First-principles data

trigonal Ga2MnNi3 (space group P-3m1) (++− spin pattern) was studied in PBEsol, where its DOS within ~0.4 eV of EF equals 0.628 states/eV per atom, its spin polarisation of the electronic states near the Fermi level equals -9.82 % and its highest spin magnetic moment among all atomic sites equals 3.285 Bohr magnetons.

Within PBEsol, orthorhombic CoPd7Pt (space group Imm2) (↑↓↑↓ spin stacking of (110) planes) is found to have a DOS within ~0.4 eV of EF of 1.496 states/eV per atom and a highest spin magnetic moment among all atomic sites of 2.175 Bohr magnetons.

Within PBEsol, monoclinic FeIr4 (space group C2/m) (-3% (001) biaxial strain, out-of-plane dimension fixed) is found to have a DOS within ~0.4 eV of EF of 0.948 states/eV per atom, a highest spin magnetic moment among all atomic sites of 1.856 Bohr magnetons, a strain energy of 65.47 meV per atom and a mean in-plane normal stress in the tension-positive convention of -27.88 GPa.

Within PBEsol, tetragonal InPd12Sn2 (space group I4/m) (with the lattice vectors of Ag12InSn2) is found to have a DOS within ~0.4 eV of EF of 0.766 states/eV per atom.